Simulation summary

La7SbBr12 (space group R-3) by r2SCAN+rVV10 => worst-axis resistivity scaling figure of merit ρ_0 × λ 177 ×10⁻¹⁶ Ω m²
cubic Pd₃Te (space group Fm3̄m) by r2SCAN => Re ε_r at 633 nm wavelength -0.08, ε_2 at 633 nm 19
trigonal In₆ZnMg₁₀ (space group P3̄1m) by r2SCAN => ε″ (interband, 0.5 eV) 170, ε″ (interband, 0.75 eV) 72, ε″ (interband, 1 eV) 54, ε″ (interband, 1.25 eV) 41, ε″ (interband, 1.5 eV) 34, ε″ (interband, 2 eV) 17
Cs2SnP2Se6 (space group P21/c) by r2SCAN+rVV10 => per-atom electron population of the occupied Se(4p) states 4.6, centre of gravity of the occupied Se 4p states with respect to the top of the valence band -2.02 eV
monoclinic Rb₂TeSe₄ (space group C2/m) by r2SCAN+rVV10 => energy separation ΔE to the next valence band 0.38 eV
La3AcCu2O8 (space group P4mm) by HSE06 => calculated band gap 2.06 eV
orthorhombic SnMnLiS₄ (space group Imma) by r2SCAN => effective electron mass in the c direction 0.41 m_0, electron effective mass along a 0.57 m_0, electron effective mass along b 1.3 m_0
hexagonal Al₃Sc₅Sr (space group P6₃/mcm) by r2SCAN => d ln M/d ln V 0.95, B 58.7 GPa
tetragonal Au₂RhLa (space group I4/mmm) by HSE06 => calculated band gap 0.00 eV
orthorhombic IrTa (space group Pmma) by r2SCAN => density of states at the Fermi level with spin-orbit coupling 0.74 per eV per atom, binding energy per atom relative to free atoms (SOC included) 7.60 eV per atom
orthorhombic NiErC₂ (space group Amm2) by r2SCAN => second-order elastic constant C44 146 GPa, second-order elastic constant C55 96.7 GPa, second-order elastic constant C66 89.0 GPa
Hf3Pt12Zn (space group P4/mmm) by r2SCAN => shear elastic modulus 102 GPa, tensile modulus 267 GPa, Poisson ratio 0.32, ρ_calc 19.4 g cm⁻³, B 244 GPa, universal anisotropy index A^U 0.37
monoclinic Au₆AgCu₂ (space group C2/m) by r2SCAN => formation enthalpy -0.02 eV per atom
monoclinic ZrCeF₇ (space group P2₁) by HSE06 => calculated direct band gap 4.44 eV
FrRu(SO4)2 (space group C2/m) by r2SCAN shifted to the HSE06 gap => calculated offset of the absorption onset above the band gap 0.41 eV, direct-transition absorption onset at α = 10 × 10⁴ cm⁻¹ 3.48 eV, α_direct at λ = 589 nm 0.00 per μm, theoretical maximum power conversion efficiency of a 0.5 μm thick solar cell from direct absorption 3.1 %
BaPd4Ga8 (space group I4/mmm) by r2SCAN => formation enthalpy -0.47 eV per atom
rhombohedral W₃V₃Si₂ (space group R32) by r2SCAN => ε″ (interband, 0.5 eV) 52, ε″ (interband, 0.75 eV) 53, ε″ (interband, 1 eV) 46, ε″ (interband, 1.25 eV) 41, ε″ (interband, 1.5 eV) 38, ε″ (interband, 2 eV) 34
tetragonal Pd₄Ti (space group I4/m) by r2SCAN => Re ε_r at 633 nm wavelength 12, ε_2 at 633 nm 36
triclinic C₆H₆ClCuNO₃ (space group P1̄) by r2SCAN+rVV10 => hole effective mass along the a axis 1.3 m_0
HgZrSe2 (space group R-3m) by r2SCAN+rVV10 => average Bader volume per Hg atom 34.3 Å3, average Bader volume per Zr atom 13.2 Å3, average Bader volume per Se atom 29.9 Å3
tetragonal Cu₂RuHf₃ (space group P4/mmm) by r2SCAN => density of states at the Fermi level with spin-orbit coupling 0.61 per eV per atom, binding energy per atom relative to free atoms (SOC included) 5.68 eV per atom
monoclinic Ga₂RuZr (space group P2₁/m) by r2SCAN => ε″ (interband, 0.5 eV) 44, ε″ (interband, 0.75 eV) 40, ε″ (interband, 1 eV) 35, ε″ (interband, 1.25 eV) 28, ε″ (interband, 1.5 eV) 26, ε″ (interband, 2 eV) 21
La2Pt3Zn4Ga (space group P-4m2) by r2SCAN => density of states at the Fermi level with spin-orbit coupling 0.48 per eV per atom
hexagonal ZnCaOSe (space group P6₃mc) by r2SCAN => energy separation ΔE to the next valence band 0.00 eV